Computed values

HSE06 hybrid DFT run on W5Ta7 [Cmmm], neutral W_Ta (next to 8 Ta), 24-atom supercell finished: average DOS within approximately ±0.4 eV of the Fermi level = 0.663 states/eV per atom
r2SCAN+SOC run on In4CuPt2 [R-3m], (11-20) slab, film 4.3 angstroms in thickness finished: vacuum work function = 4.26 eV
r2SCAN+rVV10 run on ReVWMoS8 [Cm] (remark: doubtful: it includes the strain energy of another functional's geometry) finished: alloy formation enthalpy from the Imm2 parent compounds W2VReS8 and Mo2VReS8 = -1.077 meV atom⁻¹
r2SCAN meta-GGA run on CuMgBa [P4/nmm], (100) slab, film 4.3 angstroms in thickness finished: average nearest-neighbor distance = 2.819 angstrom, separation of the film's two opposite outermost atomic planes = 2.564 angstrom, separation of the closest pair of atoms = 2.662 angstrom